{"formula": "the gas-phase silylation Pt(MeCp)(CH3)3 + Si2Cl6 → Pt(SiCl3)(MeCp)(CH3)2 + SiCl3CH3", "xc": "ωB97M-V//ωB97X-D3(BJ)", "remark": "not checked against measurements; part of the path wasn't followed, so the barrier may be higher; a far lower saddle may exist", "activation enthalpy at 298 K relative to the separated reactants on the singlet surface [kJ mol⁻¹]": 190.7}
{"formula": "transition state for the gas-phase protolysis reaction BCl2NH2 + NH3 → BCl(NH2)2 + HCl", "case": "singlet-state reaction", "xc": "ωB97X-D3(BJ)", "H-Cl distance (forming bond) [Å]": 1.82, "Mayer bond order of the incipient H···Cl bond": 0.34}
{"formula": "N2 Ta1 Ti1", "sg": "I41/amd, tetragonal", "case": "interstitial Sb diffusion, alloy with an ordered atomic arrangement", "xc": "r2SCAN", "Q_Bader(Sb), lowest-energy state [e]": -0.92, "magnetic moment of the antimony atom in the minimum-energy configuration [μB]": 0, "ΔV_rel (ground state) [Å³]": 34.8, "shortest Sb–Ti interatomic distance in the most stable configuration [Å]": 2.45, "shortest Sb–Ta interatomic distance in the most stable configuration [Å]": 2.53, "shortest Sb–N interatomic distance in the most stable configuration [Å]": 2.74}
{"formula": "theta-Al2O3", "case": "(H_i–V_Al) defect complex, charge -1, Cs symmetry, local vibrational mode: the only one, mainly a stretch of O-H", "xc": "RPBE at r²SCAN's lattice", "harmonic frequency ω [1/cm]": 3556}
{"formula": "clean Si0.5Ge0.5(001)-2×1", "case": "band of the Si-H stretch of SiH3 bonded to Si (the higher in wavenumber of 2 such; 2 modes per cell) at the reacting site after the step Si2H6(g) → Si2H5* + H* (at the two atoms of one dimer (bare Si and bare Si)), cell covering 2.5 square nanometres", "xc": "r²SCAN+rVV10", "remark": "the product may have lower forms", "intensity-weighted ⟨ν̃_harm⟩ [1/cm]": 2209, "anharmonic frequency (Morse estimate) [1/cm]": 2131, "harmonic vibrational frequency upon H-to-D isotopic substitution [1/cm]": 1595}
{"formula": "atomic F on the Co/Si-terminated CoSi2(110) surface", "case": "1.2 F atoms/nm², most stable site", "xc": "r²SCAN+rVV10 on rescaled rev-vdW-DF2 geometries", "remark": "the same calculation in rev-vdW-DF2 missed its lab check on pure metals", "E_ads(F) with μ_F = E(HF, g) − ½ E(H2, g), negative if exothermic [eV]": -1.30}
{"formula": "non-crystalline InGaZnO4 formed by cooling at 270 kelvin per picosecond", "case": "O atom (neighbours Ga at 1.86 Å (which has 4 O), Zn at 2.05 Å (4 O), In at 2.18 Å (6 O), In at 2.36 Å (6 O); 2.58 Å from the defect) at an O vacancy (charge 0; the missing O was bonded to 1 In, 2 Ga and 1 Zn; nearest metals In at 1.2 Å, Ga at 1.7 Å, Ga at 2.3 Å, Zn at 2.6 Å and In at 3.6 Å), 1 eV broadening, energies calibrated against the measured ZnO peak", "xc": "r²SCAN with a full core hole", "remark": "such values missed their lab check; a learned potential made the glass", "oxygen K-edge XAS onset (0.25 Mb cross-section threshold) [eV]": 532.16, "O K-edge XAS centroid (528–548 eV) [eV]": 538.31, "O K-edge XANES peak energy (peak 1 of 3) [eV]": 534.1, "absorption peak position E_peak at the O K edge (peak 2 of 3) [eV]": 537.1, "hν at O K-edge XAS peak 3 of 3 [eV]": 539.9}
{"formula": "the reaction Al(CH3CH(CH2)CH3)I2* → AlI2* + CH3CH(CH2)CH3* on Al/Cu-terminated θ-CuAl2(101)", "xc": "optB88-vdW//rev-vdW-DF2", "remark": "the same calculation in rev-vdW-DF2 missed its lab check", "activation barrier relative to the adsorbed reactant [eV]": 0.71, "ETS relative to the gas-phase reactant [eV]": -1.28}
{"formula": "monoclinic HfO2", "case": "(Sr_Hf–Sn_Hf) defect complex, charge -1, spin 1/2, about C1 symmetry, nucleus: Hf with 7 O at 2.04 to 2.21 Å, 2.17 Å from the atom with the most spin", "xc": "r²SCAN on HSE06 geometries", "remark": "this charge is never the stable one", "spin density integrated over the atom's Voronoi cell [electrons]": -0.006}
{"formula": "distorted form of the adsorbate-free c-TaN(100) surface", "case": "Pt atom (bonded to 4 C, and to Ta of the surface) of intact adsorbed Pt(MeCp)Me3, 0.65 nm⁻² coverage", "xc": "RPBE ΔSCF on r²SCAN+rVV10 geometries", "remark": "not checked against measurements; the thin slab distorts; the surface is metastable, as it has a lower form; partly dissociated, with a bond stretched by over 18%; the slab is probably too thin, so it may be 0.4 eV off; less sure for a transition metal in a compound", "core-level Pt 4f7/2 binding-energy shift (relative to Pt bonded to 8 C in gaseous Pt(MeCp)Me3, after adding the adsorbate-free surface's work function) [eV]": -2.66}
{"formula": "OH-terminated α-cristobalite SiO2(101) with 4.9 single Si-OH groups per nm²", "case": "band of the Si-O stretch of O bonded to Mo and Si (mixed with the Mo-O stretch of O bonded to Mo and Si; rock of CH3 bonded to C; one mode per cell) at the reacting site after the step O-MoCl4* + AlEt3 → O-MoEtCl3* + AlEt2Cl (earlier: MoCl5 binds at O-H and loses Cl as HCl), cell covering 1.6 square nanometres", "xc": "PBEsol", "remark": "another conformer than in r2SCAN+rVV10; the product may have lower forms", "bond length averaged over the stretching bonds [Å]": 1.673}
{"formula": "bond-breaking step RuF5* → RuF4* + F* on oxygen-precovered ruthenium (0001), 9.8 O nm⁻²", "case": "1.02 nm² of surface per periodic cell", "xc": "r²SCAN+rVV10//rev-vdW-DF2", "remark": "the same calculation in rev-vdW-DF2 missed its lab check on clean surfaces' barriers; it binds differently on the clean surface", "change in transition-state energy from the clean surface, with both energies relative to the gas [eV]": 2.83}
{"formula": "single Bi adatom on uncoated RuO2(110)", "case": "prior to any reaction with the substrate", "xc": "RPBE", "remark": "the same calculation in r2SCAN+rVV10 missed its lab check; the slab's magnetism may be an artefact", "adsorption energy relative to the isolated gas-phase atom (positive = exothermic) [eV]": 1.70}
{"formula": "amorphous indium gallium zinc oxide with an atomic ratio of In:Ga:Zn = 2:3:1", "case": "In atom (neighbours O at 2.10, 2.15, 2.18, 2.18, 2.25 and 2.39 Å; nearest metal Ga at 3.07 Å; 4.1 Å from the defect) at an O vacancy with one H 6.0 Å away (charge 0; as H on metal; the missing O was bonded to 1 In and 2 Ga; the metals nearest to the vacant site are In at 2.0 Å, Zn at 2.2 Å, Ga at 2.5 Å, Ga at 3.0 Å and In at 3.1 Å)", "xc": "HSE06 on r²SCAN geometries", "remark": "not checked against measurements; a learned potential made the glass; this method's Ga and In couplings were 30 to 70% too small in two measured radicals; the isotropic part lacks core polarization; this form is never the stable one in HSE06", "Fermi contact term for ¹¹⁵In [MHz]": 218, "¹¹⁵In hyperfine coupling tensor principal component (smallest in magnitude) [MHz]": 212, "¹¹⁵In hyperfine coupling tensor principal component (intermediate in magnitude) [MHz]": 213, "largest-magnitude eigenvalue of the In-115 hyperfine matrix [MHz]": 228}
{"formula": "Au", "sg": "Fm-3m, cubic", "case": "Sb_Au center", "xc": "PBEsol on r²SCAN geometries", "remark": "not checked against measurements", "dissolution energy of Sb, referenced to bulk Sb [eV]": 0.14}
{"formula": "the product complex of the gas-phase protolysis Ti(CH3CH(CH3)O)4 + HCOOH → Ti(CH3CH(CH3)O)3(HCOO) + CH3CH(CH3)OH", "case": "singlet", "xc": "ωB97X-D3(BJ)", "Ti-O bond length (bond that breaks during the reaction) [Å]": 2.11, "Mayer bond order of the Ti–O bond broken in the reaction": 0.40, "H-O bond length (bond that breaks during the reaction) [Å]": 1.62, "Mayer bond order of the H–O bond broken in the reaction": 0.17, "separation of the titanium and oxygen atoms between which the reaction forms a bond [Å]": 2.01, "Mayer bond order of the Ti–O bond formed in the reaction": 0.51}
{"formula": "a free-standing (001) film of 6 cation layers cut from monoclinic (P21/c) Hf0.5Zr0.5O2", "case": "Hf and Zr in alternate planes, 2×1 cell, bare, doped with 1 N for O and 1 F for O per 53 Å² cell, dopants in the second cation layer at the face with the lower vacuum level before doping", "xc": "one-shot HSE06 on r²SCAN+rVV10 orbitals and geometries", "remark": "not checked against measurements; the k-mesh can miss a band edge", "E_vac − E_VBM at the face with the higher vacuum level before doping [eV]": 8.62, "IE at the face with the lower vacuum level in the undoped film [eV]": 7.75, "χ, face with the higher vacuum level pre-doping [eV]": 3.66, "EA on the side with the lower vacuum level before dopant incorporation [eV]": 2.79, "computed bandgap (counting any surface states) [eV]": 4.96}
{"formula": "the gas-phase dissociation LaCl3(PMe3) → LaCl3 + PMe3", "xc": "r²SCAN-D4//ωB97X-D3(BJ)", "remark": "not checked against measurements", "bond cleavage energy at 0 K [eV]": 1.26}
{"formula": "reaction AlH3(N(CH3)3)* → AlH3* + N(CH3)3* on Al/Ir-terminated IrAl(110) precovered with 2.9 CH2CHCH2 per nm²", "case": "1.02 nm² of surface per periodic cell", "xc": "harmonic transition-state theory on optB88-vdW//rev-vdW-DF2", "remark": "the same calculation in rev-vdW-DF2 missed its lab check on clean surfaces' barriers; the barrier may be far too high, as the path may not begin at the reactant's lowest pose; only an estimate, as no saddle converged; may be too fast, as any rise to the separated fragments isn't counted", "log10(sr) at 300 °C, with sr the reactive sticking coefficient without blocking by the layer": 0.0}
{"formula": "Al1 Ru1", "sg": "Pm-3m, cubic", "case": "Rh_Al center, rich limits from the elemental reference phases or the onset of spontaneous vacancy formation, neglecting secondary compound phases", "xc": "RPBE on r²SCAN geometries", "remark": "not checked against measurements", "solution energy of Rh under Ru-rich conditions, relative to bulk Rh [eV]": 0.84, "solution energy of Rh under Al-rich conditions, relative to bulk Rh [eV]": 2.11}
{"formula": "Ni2Al3", "sg": "P-3m1", "case": "Ge migration by the vacancy mechanism, starting from Ge on Ni's site and a vacancy of Ni, whose lowest pair has Ge moved to Al's site, rich limits set by the pure elements or spontaneous vacancies, ignoring other compounds", "xc": "PBEsol on r²SCAN geometries", "remark": "the same calculation in r2SCAN missed its lab check; an upper bound; diffusion in real samples may be far faster", "activation energy of diffusion with equilibrium vacancies, Ni-rich [eV]": 4.58, "activation energy of diffusion with equilibrium vacancies, Al-rich [eV]": 3.03}
{"formula": "PbZrO3", "sg": "Pbam", "case": "interstitial N", "xc": "r2SCAN", "dNN(N–O) at q = +5 [Å]": 1.35, "dNN(N–O) at q = +3 [Å]": 1.29, "dNN(N–O) at q = 0 [Å]": 1.38, "dNN(N–O) at q = -1 [Å]": 1.48}
{"formula": "cubic diamond (C)", "case": "(H_i–S_C) defect complex, lowest-energy configuration for each charge state", "xc": "DD-r²SCAN", "lowest principal value of the force dipole tensor at defect charge q = 0 (positive when it dilates the crystal) [eV]": 16.9, "second-largest principal component of the elastic dipole tensor for charge state 0 (positive if the defect expands the lattice) [eV]": 24.9, "highest principal component of the elastic dipole tensor, P_max (charge state 0, positive for expansion of the host) [eV]": 50.4}
{"formula": "Cu", "sg": "Fm-3m, cubic", "case": "Rh-F pair (Rh on Cu's site and F on Cu's site), 108-site supercell, 2.93 Å apart on lattice sites 2.53 Å apart, no shared host neighbours", "xc": "RPBE on rescaled r²SCAN geometries", "remark": "the same calculation in r2SCAN missed its lab check on indium's pairs in Cu and Ag", "E_bind (> 0 attractive, < 0 repulsive) [eV]": -0.136}